gallium replacing silicon at site 1 (surrounded by 2 Ge and 2 Si) in atomic layer 1 of sample 11 of an amorphous Ti0.50(Si,Ge)0.50 contact on Si0.5Ge0.5 / PET-MAD (a learned potential, unrelaxed) / segregation energy from the bulk: -0.22 eV
O2 on O/Ir(111) (3/8 ML O*, remote from the pair) / PET-MAD (a learned potential) / O2 dissociation barrier: 0.00 eV / O2 dissociative adsorption energy: -4.20 eV
(11-23) grain boundary in ruthenium with sulfur occupying interstitial position 3 / r2SCAN meta-GGA / segregation energy per defect: -2.34 eV / boundary energy: 0.51 J/m² / excess volume: 0.611 Å / specific resistance: 0.7107 fΩ m²
Se hopping in a-SiO2 (path Al–O–Si⁴⁺, Al replacing Si⁴⁺, model B, across 2, θ(Si–O–Si) = 117°) / PET-MAD (a learned potential) / energy change in the hop: 1.26 eV / migration barrier: 1.41 eV
S substituting for Si in plane 2 (site 4, 4 Si neighbors) at the a-Ti0.33Si0.67/Si interface, sample 4 / r2SCAN (VASP, relaxed, force limit: 0.01) / segregation energy from the bulk: -1.47 eV / shift of the electron barrier: -0.604 eV / volume added by the dopant: -1.93 Å³
a Σ17(410) grain boundary in Cu with C for its tight atom / PET-MAD (a learned potential) / segregation energy per defect: -0.24 eV / boundary energy: 0.811 J/m² / excess volume: 0.413 Å
O/Rh(111) at +4% strain / BEEF-vdW (VASP, free layers: 2, layers: 4) / O adsorption energy at 1/4 ML: -2.05 eV / change in work function at 1/4 ML: 0.52 eV / upright O vibration at 1/4 ML: 392 cm⁻¹
P hopping along Si²⁺-O-Si³⁺ at a Si(001)/SiO2 interface, model B (across 19: Si-O-Si 148°) at -1.2% strain / HSE06 (VASP, on relaxed structures) / formation energy relative to the atom in crystalline Si: 4.73 eV / energy change in the hop: 0.167 eV
substitutional Sb on Si site 1 (1 Ti and 4 Si neighbors) in layer 2 of the a-Ti0.50Si0.50/Si interface (sample 11) / a tunnelling model on r2SCAN (VASP, relaxed) / log10 of the contact resistivity in Ω cm²: -9.31
Ru(10-15) GB with O_i at site 1 and O_Ru at both the large-volume and small-volume sites / PET-MAD (a learned potential) / segregation energy per defect: -1.66 eV / boundary energy: -0.704 J/m² / excess volume: 0.918 Å
O2 on a Rh monolayer on Pt(111) with 1/2 ML of preadsorbed O / PET-MAD (a learned potential) / O2 dissociation barrier: 0.00 eV / O2 dissociative adsorption energy: -4.95 eV
O2 on Ru(0001), with oxygen at 1/2 ML / PET-MAD (a learned potential) / O2 dissociation barrier: 0.00 eV / O2 dissociative adsorption energy: -5.20 eV
a (11-23) grain boundary in Ru with C in hole 1 and C in hole 2 / PET-MAD (a learned potential) / segregation energy per defect: -1.04 eV / boundary energy: 0.413 J/m² / excess volume: 0.503 Å
O hopping along NH(for O)-Si⁴⁺-O in amorphous SiO2, model A (around 116: Si-O-Si 154° and 141°) / PET-MAD (a learned potential) / energy change in the hop: 1.56 eV / migration barrier: 2.83 eV
Rh Σ11(113) GB with P and H co-segregated to interstitial sites 1 and 2 respectively / r2SCAN (our DFT code, on a learned potential's structure) / specific resistance: 0.7047 fΩ m²
In for Ge in plane 1 (site 3, with 2 Ge and 2 Si as neighbours) at a contact of amorphous Ti0.50(Si,Ge)0.50 on Si0.5Ge0.5, sample 7 / PET-MAD (a learned potential, unrelaxed) / segregation energy from the bulk: -0.757 eV
In for Si in plane 4 (site 4, with 4 Si as neighbours) at a contact of amorphous Ti0.50Si0.50 on Si, sample 2 / r2SCAN meta-GGA / volume added by the dopant: 6.85 Å³ / energy left once the dopant is taken out: 0.00074 eV / volume change left once the dopant is taken out, in size: 0.22 Å³
O migration along the Pb–Si²⁺–CH2 pathway at the Si(111)/SiO2 interface, with Pb on the Si⁰ site and CH2 on the O site (model C, entry 45, Si–Si bond length 2.42 Å, Si–O–Si angle 139°) / HSE06 hybrid DFT / energy change in the hop: 1.01 eV / migration barrier: 3.82 eV
Se substituting for Ge in plane 4 (site 1, 4 Ge neighbors) at the a-Ti0.50Ge0.50/Ge interface, sample 1 / r2SCAN (VASP, relaxed, k points: 4) / segregation energy from the bulk: -0.513 eV / shift of the electron barrier: -0.571 eV / volume added by the dopant: 6.98 Å³
a Σ3(112) grain boundary in W with Si for its tight atom, in a 2-fold cell / r2SCAN (VASP, on a learned potential's structure, grain ang: 15, mesh ang: 45) / segregation energy per defect: -0.369 eV / boundary energy: 0.609 J/m²
insertion Al(CH3) + H3Si–SiH3 → H3Si–Al(CH3)–SiH3 / OrbMol (a learned potential, on PBE0 structures) / insertion barrier: 105.92 kJ/mol / reaction energy: -100.39 kJ/mol / singlet-triplet gap of the attacker: 135.27 kJ/mol
oxygen on a monolayer of Ir on Ir on Ni(111) at +7% strain / PET-MAD (a learned potential) / O adsorption energy at 1/4 ML: -2.66 eV / O adsorption energy from 1/4 to 1/2 ML: -2.24 eV / O adsorption energy from 1/2 to 1 ML: -0.601 eV / upright O vibration at 1/4 ML: 555 cm⁻¹
Σ3(111) grain boundary in Rh with Si at interstitial site 1 / PET-MAD (a learned potential) / segregation energy per defect: -0.156 eV / boundary energy: -0.35 J/m² / excess volume: 1.65 Å
Σ17(410) grain boundary in Mo with O in hole 1 and O in hole 2 and O for its roomy atom / r2SCAN (our DFT code, relaxing) / segregation energy per defect: -2.20 eV / excess volume: 1.00 Å / specific resistance: 1.427 fΩ m²